First-principles data

NdOs2Si2 [I4/mmm], (101) surface plane, top layer Si, then Os / r2SCAN / surface energy σ: 2.42 J/m2
Al8C3N4 [R-3m], (10-11) surface plane, top layer Al, then N, Al, C, Al, N, Al and C / r2SCAN / surface energy σ: 1.59 J/m2
Cu4SiP8 [I41/a], (100) surface plane, top layer P, then Cu / r2SCAN / surface energy σ: 0.82 J/m2
YbC2 [I4/mmm], (001) surface, ending in C over Yb / r2SCAN / surface energy σ: 1.03 J/m2
BaSeO3 [P21/m], (001) surface plane, top layer O, then Se / r2SCAN / surface energy σ: 0.29 J/m2
Cs2KVF6 [R-3m], (11-20) surface plane, top layer 2 F, then Cs2KVF2 / r2SCAN+U / surface energy σ: 0.39 J/m2
monoclinic Nb6C5 [C2/m], (010) surface, ending in half a plane of Nb2C over 2 C / r2SCAN / surface energy σ: 2.66 J/m2
ErPtSn [P-62m], (10-10) surface plane, top layer Er, then Pt / r2SCAN / surface energy σ: 1.40 J/m2
Sc4Ir7Ge6 [Im-3m], (100) surface plane, top layer half a layer of Sc4Ir2, then Ge / r2SCAN / surface energy σ: 2.14 J/m2
Ba2TaO5 [Pnma], (100) surface plane, top layer BaO2, then O, Ta and Ba / r2SCAN / surface energy σ: 0.66 J/m2
Ba2ZnAsN [P21/m], (100) surface, ending in BaN over Ba / r2SCAN+rVV10 / surface energy σ: 0.58 J/m2
Sc3C [R-3m], (01-12) surface plane, top layer Sc, then ScC / r2SCAN / surface energy σ: 1.47 J/m2
CoNb2O6 [Pbcn], (100) surface plane, top layer half a layer of Co, then O / r2SCAN+U / surface energy σ: 1.14 J/m2
Tb3Pd7P4 [C2/m], (001) surface plane, top layer half a layer of Pd, then Pd and Tb / r2SCAN / surface energy σ: 1.31 J/m2
Ag2MnCr2Se6 [C2/m], (001) surface, ending in half a plane of Ag over 3 Se / r2SCAN / surface energy σ: 0.44 J/m2
LiPrGe2 [Pnma], (001) surface, ending in Ge over Li / r2SCAN / surface energy σ: 1.06 J/m2